Calculated properties

| formula | system | functional | remark | core-level Hf 4f7/2 binding energy (from the vacuum level of the adsorbate-free surface, calibrated to one measured line) [eV] |
|---|---|---|---|---|
| F-terminated m-HfO2(-111) (18.3 F nm⁻²) | surface Hf atom (bonded to 7 O and F; 5.5 Å below the adsorbate-free surface's top heavy atom) beside intact adsorbed AlMe3, coverage 0.76 per nm² | r2SCAN ΔSCF on r2SCAN+rVV10 geometries | its lab check passed, but had no case like this; the surface is metastable, as it has a lower form; partly dissociated, with a bond stretched by over 18%; its calibration, in a metal, may not carry over; at best metastable, as a reacted form is lower; a bond of the surface opens; less sure for a transition metal in a compound | 23.84 |